| compound | symmetry | method | reflectance (λ = 450 nm) [%] | reflectance (λ = 550 nm) [%] | reflectance (λ = 633 nm) [%] | reflectance (λ = 650 nm) [%] |
|---|---|---|---|---|---|---|
| Be4Ni2Si | P6_3mc | r²SCAN | 51 | 56 | 57 | 57 |
| ZrTi2Rh | Immm | r²SCAN | 52 | 60 | 62 | 63 |
| Al2ZnAg | R3m | r²SCAN | 82 | 81 | 82 | 82 |
| ordered Nb5Sn1.5Ge1.5 | Fmm2 | r²SCAN | 50 | 53 | 55 | 56 |
| Ir4BaSi4 | I4/m | r²SCAN | 43 | 50 | 51 | 51 |
| Pd4MgSb2 | P4/mmm | r²SCAN | 30 | 26 | 55 | 61 |
| Pd2MgSrSi2 | P-3m1 | r²SCAN | 30 | 65 | 71 | 71 |
| ordered Hf0.5Zr0.5Rh2Zn | P4/mmm | r²SCAN | 48 | 35 | 58 | 59 |
| SrMg11Zn | C2/m | r²SCAN | 83 | 83 | 83 | 83 |
| InRhTb4 | F-43m | r²SCAN | 56 | 51 | 45 | 45 |
| Ga8Zn2Pt | C2/m | r²SCAN | 71 | 71 | 70 | 70 |
| PtCaSi | P2_13 | r²SCAN | 53 | 52 | 56 | 55 |
| ordered VW0.25Mo0.75 | Pmmm | r²SCAN | 56 | 59 | 59 | 59 |
| NbPt9Ga2 | P4/mmm | r²SCAN | 62 | 62 | 59 | 59 |
| SrMgNi | Immm | r²SCAN | 57 | 61 | 61 | 62 |
| Zr8C4O | P-4m2 | r²SCAN | 42 | 42 | 45 | 46 |
| Ni3Y2Ge | R-3m | r²SCAN | 46 | 47 | 58 | 60 |
| PtCaSr | Pnma | r²SCAN | 30 | 59 | 65 | 65 |
| SnPd9Sc2 | P4/mmm | r²SCAN | 66 | 58 | 54 | 54 |
| Cu5IrSc6 | Cmmm | r²SCAN | 31 | 40 | 50 | 51 |
| cupric sulfide (CuS) | P6_3mc | r²SCAN | 17 | 75 | 86 | 87 |
| Al3Ru4P | Pmmm | r²SCAN | 45 | 37 | 31 | 30 |
| HfAg3F8 | Pm-3m | r²SCAN | 9 | 7 | 6 | 6 |
| GaNb2Ta | P4/mmm | r²SCAN | 53 | 57 | 62 | 62 |
| EuZn2Sb2 | P-3m1 | r²SCAN+rVV10 | 45 | 44 | 43 | 43 |
| Sn2Au8Cu | Immm | r²SCAN | 65 | 70 | 73 | 74 |
| Zn4Cu2Ca | I4/mmm | r²SCAN | 53 | 52 | 53 | 57 |
| Al2Rh2Co2MnTi | P-4m2 | r²SCAN | 54 | 52 | 52 | 52 |
| ZnAu2Y | Pnma | r²SCAN | 52 | 56 | 60 | 62 |
| SrCa3Pd | Amm2 | r²SCAN | 50 | 65 | 73 | 73 |
| Sc6Rh5Ge | Immm | r²SCAN | 31 | 38 | 52 | 56 |
| Ag2SbTe | Amm2 | r²SCAN | 53 | 49 | 62 | 65 |